We ran DFT-HSE06 on ordered Ga$_{0.5}$Al$_{1.5}$NP (P3m1) (remark: doubtful: it includes the strain energy of another functional's geometry) and found that its ΔE$_{f}$ is -0.57 eV atom⁻¹.